Calculated properties

formula & case & functional & remark & Bader atomic charge Q(H) of the reacting atom in the transition-state structure [e] & Bader atomic charge Q(Ti) of the reacting atom in the transition-state structure [e] \\
\hline
hydroxylated wurtzite ZnO(10-10), with 3.0 terminal OH, 3.0 bridging OH and 3.0 H2O per nm² & reaction O-H* + Ti(OiPr)4 → O-Ti(OiPr)3* + iPrOH (first ligand exchange), 1.34 nm² cell & r²SCAN+rVV10 & crowded by its periodic images & 0.64 & 2.31 \\